Computed values

At the r2SCAN+rVV10 level, N2H4 on α-cristobalite SiO2(101) with 4.9 single silanols per nm² (adsorbed without dissociation, 0.61/nm²) shows a shortest hydrogen bond (O-H···N, from the surface's H to the acceptor) of 1.72 Å, a largest change in N-H bond length on adsorption of 0.005 Å and a largest change in N-N bond length on adsorption of 0.001 Å.